Calculated properties

When Ge on Al's site next to Mg on Al's site in α-Al2O3 (R-3c) (charge -1, spin 1/2, about C3 symmetry, nucleus: O with 2 Al at 1.83 to 1.84 Å, 1 Ge at 2.02 Å and 1 Mg at 2.11 Å, 2.02 Å from the atom with the most spin, mean of 3 alike) is calculated with HSE06 (remark: this charge is never the stable one), the ¹⁷O A-tensor eigenvalue of smallest magnitude is -45.5 MHz, the oxygen-17 hyperfine interaction tensor eigenvalue with the middle absolute value is -45.6 MHz, the oxygen-17 hyperfine interaction tensor eigenvalue farthest from zero is -75.0 MHz and the core-polarisation term of the isotropic ¹⁷O HFCC is 7.05 MHz.
When a pair made of a zirconium dopant on a hafnium site and a tin dopant on a hafnium site in baddeleyite-type HfO$_{2}$ (charge -1, spin 1/2, about C1 symmetry, nucleus: O with 3 Hf at 2.11 to 2.20 Å and 1 Sn at 2.36 Å, 2.36 Å from the atom with the most spin) is calculated with HSE06 (remark: this charge is never the stable one), the ¹⁷O A-tensor eigenvalue of smallest magnitude is -43.3 MHz, the oxygen-17 hyperfine interaction tensor eigenvalue with the middle absolute value is -43.5 MHz, the oxygen-17 hyperfine interaction tensor eigenvalue farthest from zero is -65.8 MHz and the core-polarisation term of the isotropic ¹⁷O HFCC is 5.30 MHz.
When a pair made of an aluminum dopant on a hafnium site and an aluminum dopant on a hafnium site in ZrHfO$_{4}$ (Pc, monoclinic) (polar orthorhombic phase, Hf and Zr in alternate (001) planes, charge -1, spin 1/2, about C1 symmetry, nucleus: O with 1 Al at 1.86 Å, 1 Zr at 2.17 Å and 1 Hf at 2.26 Å, 2.86 Å from the atom with the most spin) is calculated with HSE06 (remark: this charge is never the stable one), the ¹⁷O A-tensor eigenvalue of smallest magnitude is -0.65 MHz, the oxygen-17 hyperfine interaction tensor eigenvalue with the middle absolute value is -0.77 MHz, the oxygen-17 hyperfine interaction tensor eigenvalue farthest from zero is -17.1 MHz and the core-polarisation term of the isotropic ¹⁷O HFCC is 4.45 MHz.
When a pair made of fluorine in an interstitial position and a fluorine dopant on an oxygen site in monoclinic ZrO$_{2}$ (charge -1, spin 1/2, on the O site with 3 Zr at a mean 2.09 Å, about C1 symmetry, nucleus: O with 4 Zr at 2.17 to 2.30 Å, 2.19 Å from the atom with the most spin) is calculated with HSE06, the ¹⁷O A-tensor eigenvalue of smallest magnitude is 5.59 MHz, the oxygen-17 hyperfine interaction tensor eigenvalue with the middle absolute value is -5.86 MHz, the oxygen-17 hyperfine interaction tensor eigenvalue farthest from zero is 7.06 MHz and the core-polarisation term of the isotropic ¹⁷O HFCC is 1.66 MHz.